{"formula": "Be2ZnCd2SSe4", "sg": "Cm", "xc": "PET-OMat-S (machine-learned potential)", "shear modulus (Hill average) [GPa]": 27.13, "Young's modulus (Hill average) [GPa]": 70.17, "highest zone-centre vibration of the computed cell [cm⁻¹]": 499.0, "energy of mixing from Be2Cd3SSe4 and Be2Zn3SSe4 in the Imm2 structure [meV/atom]": 6.119, "Poisson's ratio (Hill average)": 0.293, "longitudinal speed of sound in a polycrystal [km/s]": 4.369}
{"formula": "cubic TiNb2Sn", "sg": "F-43m, #216", "xc": "MACE-MPA-0 (machine-learned potential)", "shear modulus (Hill average) [GPa]": 34.82, "Young's modulus (Hill average) [GPa]": 97.42, "elastic constant C11 [GPa]": 185.2, "elastic constant C12 [GPa]": 148.6, "elastic constant C44 [GPa]": 53.43, "Poisson's ratio (Hill average)": 0.399}
{"formula": "hexagonal Pd6InBi2", "sg": "P-62m, #189", "xc": "MACE-MPA-0 (machine-learned potential)", "shear modulus (Hill average) [GPa]": 24.88, "Young's modulus (Hill average) [GPa]": 69.46, "elastic constant C11 [GPa]": 153.7, "elastic constant C12 [GPa]": 104.1, "elastic constant C13 [GPa]": 93.59, "elastic constant C33 [GPa]": 123.5}
{"formula": "Ti6Si2CN2", "sg": "C2", "xc": "PET-MAD-S 1.6 (machine-learned potential)", "shear modulus (Hill average) [GPa]": 93.52, "Young's modulus (Hill average) [GPa]": 234.1, "highest zone-centre vibration of the computed cell [cm⁻¹]": 556.2, "Poisson's ratio (Hill average)": 0.252, "longitudinal speed of sound in a polycrystal [km/s]": 7.951, "transverse speed of sound in a polycrystal [km/s]": 4.581}
{"formula": "trigonal TiMn2O6", "sg": "P-31m, #162", "xc": "PET-OMat-S (machine-learned potential)", "remark": "not the ground state", "shear modulus (Hill average) [GPa]": 121.4, "Young's modulus (Hill average) [GPa]": 304.5, "elastic constant C11 [GPa]": 378.5, "elastic constant C12 [GPa]": 131.5, "elastic constant C13 [GPa]": 140.5, "elastic constant C33 [GPa]": 289.2}
{"formula": "cubic Ti4Co16Cu3Ni", "sg": "P-43m, #215", "xc": "PET-OMat-S (machine-learned potential)", "shear modulus (Hill average) [GPa]": 72.37, "Young's modulus (Hill average) [GPa]": 189.1, "highest zone-centre vibration of the computed cell [cm⁻¹]": 394.9, "energy of mixing from TiCo4Cu and TiCo4Ni in the F-43m structure [meV/atom]": -0.299, "Poisson's ratio (Hill average)": 0.306, "longitudinal speed of sound in a polycrystal [km/s]": 5.703}
{"formula": "monoclinic Bi4SeTe5", "sg": "C2/m, #12", "xc": "DFT-PBEsol", "shear modulus (Hill average) [GPa]": 15.44, "Young's modulus (Hill average) [GPa]": 38.97, "Poisson's ratio (Hill average)": 0.262, "longitudinal speed of sound in a polycrystal [km/s]": 2.515, "transverse speed of sound in a polycrystal [km/s]": 1.428, "elastic Debye temperature [K]": 145.8}
{"formula": "orthorhombic Mg4N2HF", "sg": "Imma, #74", "xc": "PET-MAD-S 1.6 (machine-learned potential)", "shear modulus (Hill average) [GPa]": 54.08, "Young's modulus (Hill average) [GPa]": 136.7, "highest zone-centre vibration of the computed cell [cm⁻¹]": 845.0, "Poisson's ratio (Hill average)": 0.264, "longitudinal speed of sound in a polycrystal [km/s]": 7.832, "transverse speed of sound in a polycrystal [km/s]": 4.438}
{"formula": "Nb5WMn4", "sg": "P4/mmm", "xc": "SevenNet-0 (machine-learned potential)", "shear modulus (Hill average) [GPa]": 28.75, "Young's modulus (Hill average) [GPa]": 82.75, "elastic constant C11 [GPa]": 332.0, "elastic constant C12 [GPa]": 182.0, "elastic constant C13 [GPa]": 184.6, "elastic constant C33 [GPa]": 281.8}
{"formula": "tetragonal HfZrAg", "sg": "I4mm, #107", "xc": "MACE-MPA-0 (machine-learned potential)", "shear modulus (Hill average) [GPa]": 40.68, "Young's modulus (Hill average) [GPa]": 108.2, "elastic constant C11 [GPa]": 174.6, "elastic constant C12 [GPa]": 55.54, "elastic constant C13 [GPa]": 95.02, "elastic constant C33 [GPa]": 115.6}
{"formula": "tetragonal CaPdAgSi2", "sg": "I-4m2, #119", "xc": "PET-OMAD-S (machine-learned potential)", "shear modulus (Hill average) [GPa]": 41.95, "Young's modulus (Hill average) [GPa]": 110.3, "elastic constant C11 [GPa]": 149.4, "elastic constant C12 [GPa]": 53.11, "elastic constant C13 [GPa]": 83.64, "elastic constant C33 [GPa]": 161.9}
{"formula": "hexagonal ZrMo2N3", "sg": "P63/mcm, #193", "xc": "PET-OMat-S (machine-learned potential)", "shear modulus (Hill average) [GPa]": 156.4, "Young's modulus (Hill average) [GPa]": 397.4, "elastic constant C11 [GPa]": 410.6, "elastic constant C12 [GPa]": 184.1, "elastic constant C13 [GPa]": 208.9, "elastic constant C33 [GPa]": 633.8}
{"formula": "cubic Sr6HfO8", "sg": "Fm-3m, #225", "xc": "MACE-MPA-0 (machine-learned potential)", "shear modulus (Hill average) [GPa]": 53.85, "Young's modulus (Hill average) [GPa]": 132.4, "elastic constant C11 [GPa]": 153.2, "elastic constant C12 [GPa]": 45.64, "elastic constant C44 [GPa]": 53.88, "Poisson's ratio (Hill average)": 0.229}
{"formula": "Ca2LaInSe2S2", "sg": "P2/m", "xc": "DFT-PBEsol", "shear modulus (Hill average) [GPa]": 24.15, "Young's modulus (Hill average) [GPa]": 62.19, "highest zone-centre vibration of the computed cell [cm⁻¹]": 231.6, "energy of mixing from Ca2LaInSe4 and Ca2LaInS4 in the P2/m structure [meV/atom]": 6.871, "Poisson's ratio (Hill average)": 0.288, "longitudinal speed of sound in a polycrystal [km/s]": 4.268}
{"formula": "monoclinic SnPbGe6Se6Te2", "sg": "Pm, #6", "xc": "MACE-MPA-0 (machine-learned potential)", "shear modulus (Hill average) [GPa]": 11.57, "Young's modulus (Hill average) [GPa]": 30.63, "highest zone-centre vibration of the computed cell [cm⁻¹]": 186.2, "Poisson's ratio (Hill average)": 0.324, "longitudinal speed of sound in a polycrystal [km/s]": 2.737, "transverse speed of sound in a polycrystal [km/s]": 1.397}
{"formula": "Ta5Cu", "sg": "C2/m", "xc": "EAM (force field)", "remark": "doubtful: it relaxed to a cell whose proportions differ from the given one's by over 8%", "shear modulus (Hill average) [GPa]": 55.52, "Young's modulus (Hill average) [GPa]": 148.5, "Poisson's ratio (Hill average)": 0.337, "longitudinal speed of sound in a polycrystal [km/s]": 3.791, "transverse speed of sound in a polycrystal [km/s]": 1.878, "elastic Debye temperature [K]": 244.0}
{"formula": "geikielite (magnesium titanate)", "xc": "DFT-PBEsol", "shear modulus (Hill average) [GPa]": 88.94, "Young's modulus (Hill average) [GPa]": 227.8, "elastic constant C11 [GPa]": 329.4, "elastic constant C12 [GPa]": 143.6, "elastic constant C13 [GPa]": 91.01, "elastic constant C33 [GPa]": 267.4}
{"formula": "tetragonal TiRhPtZn", "sg": "I-4m2, #119", "xc": "MACE-MPA-0 (machine-learned potential)", "shear modulus (Hill average) [GPa]": 77.77, "Young's modulus (Hill average) [GPa]": 206.0, "elastic constant C11 [GPa]": 263.2, "elastic constant C12 [GPa]": 168.6, "elastic constant C13 [GPa]": 155.8, "elastic constant C33 [GPa]": 270.8}
{"formula": "Fe2Ni10AsP", "sg": "I4/mmm", "xc": "PET-OMat-S (machine-learned potential)", "shear modulus (Hill average) [GPa]": 71.05, "Young's modulus (Hill average) [GPa]": 188.6, "highest zone-centre vibration of the computed cell [cm⁻¹]": 381.5, "energy of mixing from FeNi5P and FeNi5As in the P4/mmm structure [meV/atom]": 9.486, "Poisson's ratio (Hill average)": 0.327, "longitudinal speed of sound in a polycrystal [km/s]": 5.843}
{"formula": "monoclinic PtPdTe2Se2", "sg": "Pc, #7", "xc": "DFT-PBEsol", "shear modulus (Hill average) [GPa]": 27.45, "Young's modulus (Hill average) [GPa]": 75.67, "Poisson's ratio (Hill average)": 0.378, "longitudinal speed of sound in a polycrystal [km/s]": 3.902, "transverse speed of sound in a polycrystal [km/s]": 1.727, "elastic Debye temperature [K]": 208.7}
{"formula": "SrSiV2O8", "sg": "P-3", "xc": "PET-OMat-S (machine-learned potential)", "shear modulus (Hill average) [GPa]": 42.06, "Young's modulus (Hill average) [GPa]": 108.3, "elastic constant C11 [GPa]": 181.4, "elastic constant C12 [GPa]": 89.71, "elastic constant C13 [GPa]": 41.68, "elastic constant C33 [GPa]": 106.1}
{"formula": "orthorhombic Ba2SnBi2", "sg": "Cmc21, #36", "xc": "DFT-PBEsol", "shear modulus (Hill average) [GPa]": 13.12, "Young's modulus (Hill average) [GPa]": 33.86, "Poisson's ratio (Hill average)": 0.290, "longitudinal speed of sound in a polycrystal [km/s]": 2.522, "transverse speed of sound in a polycrystal [km/s]": 1.371, "elastic Debye temperature [K]": 134.8}
{"formula": "Au2C3Se3", "sg": "P-1", "xc": "PET-OMAD-S (machine-learned potential)", "shear modulus (Hill average) [GPa]": 11.57, "Young's modulus (Hill average) [GPa]": 29.33, "highest zone-centre vibration of the computed cell [cm⁻¹]": 1463, "Poisson's ratio (Hill average)": 0.267, "longitudinal speed of sound in a polycrystal [km/s]": 2.241, "transverse speed of sound in a polycrystal [km/s]": 1.263}
{"formula": "orthorhombic Ag2GeSiS4", "sg": "Pmn21, #31", "xc": "PET-OMAD-S (machine-learned potential)", "shear modulus (Hill average) [GPa]": 15.70, "Young's modulus (Hill average) [GPa]": 42.54, "Poisson's ratio (Hill average)": 0.355, "longitudinal speed of sound in a polycrystal [km/s]": 3.994, "transverse speed of sound in a polycrystal [km/s]": 1.893, "elastic Debye temperature [K]": 229.6}